First-principles data

Formula  Space group  System  Method  Remark  Result
BiHgSb  P3m1  -  AM05  -  calculated electronic band gap 0.00 eV
LiAg<sub>2</sub>AsTe<sub>4</sub>  I-4  -  LDA  doubtful: it includes the strain energy of another functional's geometry  E<sub>f</sub> -0.04 eV atom⁻¹
BaSeSO<sub>6</sub>  R3  -0.8% biaxial strain in the (0001) plane  HSE12s  -  calculated min. direct gap 5.785 eV
TiMn2Ga  Fm-3m  +1.2% biaxial strain in the (001) plane  GGA-PBEsol  doubtful  calculated electronic band gap 0.00 eV
VW<sub>3</sub>Hf<sub>2</sub>C<sub>6</sub>  P3m1  -  r²SCAN  -  E<sub>f</sub> -0.38 eV atom⁻¹
BaSrSn2Te4  P2/m  -  OFR2  -  volume per atom 35.5 Å^3/atom
Pt8SnGe  C2/m  -  GGA-PBEsol  -  Debye temperature (elastic) 237.9 K
SnCdAsSb  I2<sub>1</sub>2<sub>1</sub>2<sub>1</sub>  -  GGA-PBEsol  -  E<sub>f</sub> -0.02 eV atom⁻¹
Zn<sub>3</sub>Mg<sub>3</sub>S<sub>2</sub>Se<sub>4</sub>  Cm  -  MACE-MPA-0 (machine-learned potential)  without LO-TO splitting  highest optical phonon frequency at Γ 324 cm⁻¹
Cu<sub>2</sub>SiS<sub>2</sub>Te  Imm2  -  GGA-PBEsol  -  max. Γ phonon freq. (computed cell) 514.7 cm⁻¹
AuHgPd<sub>4</sub>Zr<sub>2</sub>  Cmmm  -  GGA-PBEsol  -  aggregate compressional wave velocity V<sub>P</sub> 4.666 km/s; v<sub>t</sub> (polycrystal) 2.378 km/s; Debye temperature (elastic) 310.7 K
Cu<sub>2</sub>PdCoN  P4/mmm  -1.5% biaxial strain in the (001) plane  r²SCAN  doubtful  electronic density of states near the Fermi level (within about 0.2 eV) 0.307 states/eV per atom